GGA-PBEsol gives Cu₂Eu₃Mg₂P₄ (P3̄m1) (constrained to the Ba₃Mg₂Cu₂P₄ lattice) a magnetic moment per atom of 1.9 μ_B/atom.
r²SCAN gives CuMg₄Sc₄Zn (Cmmm) a cell length a of 4.706 angstrom, a lattice parameter b of 18.96 angstrom, a lattice constant c of 4.706 angstrom, a mass density of 3.211 g/cm³ and an average distance from each atom to its closest neighbor of 2.922 angstrom.
DD-RSH-CAM+SOC gives corundum-type indium oxide (R3̄c) (under biaxial strain of +1.5% in the (112̄0) plane) a computed energy band gap of 3.6 eV. In the lab, unstrained In2O3 (corundum type, R-3c) shows a band gap of 3.0 eV (approximate).
r²SCAN predicts that Cs₂PtSTe (Imm2) has a max. Γ phonon freq. (computed cell) of 294.4 cm^-1.
r2SCAN+D3(BJ) gives Nb₂S (P4/nmm) (remark: without LO-TO splitting) a highest optical phonon frequency at Γ of 323 cm^-1.
HSE gives ordered Hg₀.₅Zn₀.₅Se₀.₅Te₀.₅ (R3m) a cell volume per atom of 29 Å³/atom.
optPBE-vdW gives MoNbSSe₃ (P3m1) a ΔEf of -0.8 eV atom⁻¹.
N12 predicts that Ag₂CdTe₄V (I4̄2m) (uniaxial strain ∥ [001]: -1.5%, transverse dimensions constant) has a magnetic moment per atom of 0.1 μ_B/atom.
r²SCAN gives Na2Mg2SbP (P4/nmm) (2 + 2 superlattice) a hole conductivity effective mass (directional harmonic mean) of 0.462 m_0.
r²SCAN predicts that orthorhombic barium disilicide (Pnma) (uniaxial strain ∥ [010]: -3%, transverse dimensions constant) has an average distance from each atom to its closest neighbor of 2.711 angstrom, a distance from barium to the closest atom in its first coordination shell of 3.371 angstrom and a maximum first-shell Ba–neighbour separation r_max of 3.908 angstrom.
vdW-DF-cx predicts that Mg₂STe₆Zn₅ (R3m) (remark: doubtful: it includes the strain energy of another functional's geometry) has a ΔEf of -0.5 eV atom⁻¹.
M06-SX gives AgMgPtSc (F4̄3m) an average DOS within approximately ±0.2 eV of the Fermi level of 0.419 states/eV per atom and a mean Fermi speed of 8.201 10⁵ m/s.
PET-MAD-S 1.6 (machine-learned potential) predicts that ZnO (P63mc) (+0.5% biaxial strain in the (11-20) plane) has a cell volume per atom of 12 Å³/atom.
r²SCAN gives AgAsCl₆Cs (C2) a distance from silver to the closest atom in its first coordination shell of 2.448 angstrom and a maximum first-shell Ag–neighbour separation r_max of 2.497 angstrom.
GGA-PBEsol predicts that CuMg₄Tl (I422) has a ΔEf of 0.0 eV atom⁻¹.
PET-OMAD-S (machine-learned potential) predicts that TaZnZr (Cmme) (remark: without LO-TO splitting) has a highest optical phonon frequency at Γ of 207 cm^-1.
PET-MAD-S 1.6 (machine-learned potential) gives Y3ScC2 (R-3m) a stiffness matrix element C44 of 20.48 GPa, a max. Γ phonon freq. (computed cell) of 497.3 cm^-1, an energy relative to the composition-weighted average of Y₂C and Sc₂C in their R3̄m forms of 11.43 meV/atom, a polycrystalline Poisson's ratio ν (Hill average) of 0.227, an aggregate compressional wave velocity VP of 4.769 km s⁻¹ and a S-wave velocity of the polycrystalline material of 2.835 km s⁻¹.
r²SCAN predicts that Cl₃InK (R3) has a hole conductivity effective mass (directional harmonic mean) of 1.423 m_0.
PET-OMat-S (machine-learned potential) predicts that AsBa₃Na₃Sb₂ (P6̄2m) has a bulk modulus B of 27 GPa.
DFT-LDA predicts that BaCa3O4 (P4/mmm) has a computed energy band gap of 1.4 eV.
HSE gives Br₂Cl₂Cs₂Pt (Pmm2) (under biaxial strain of -2% in the (001) plane) a computed energy band gap of 3.4 eV.
PET-OMat-S (machine-learned potential) gives Ta₂Ti₂W (I4mm) a modulus of rigidity (Hill average) of 24.12 GPa, a Young's modulus E in the Hill approximation of 68.75 GPa, a stiffness matrix element C11 of 194.8 GPa, a stiffness matrix element C12 of 140.6 GPa, a stiffness matrix element C13 of 133.1 GPa and a stiffness matrix element C33 of 176.2 GPa.
HSE predicts that AlFeLa₂O₆ (I4/m) (+3% biaxial (001) strain at constant perpendicular cell length) (remark: not the ground state) has a lowest zone-center optical phonon frequency (negative if imaginary) of -107.2 cm^-1.
revTPSS predicts that ordered Sn₀.₂₅Si₀.₂₅Ge₀.₅ (P3m1) has a computed energy band gap of 0.0 eV.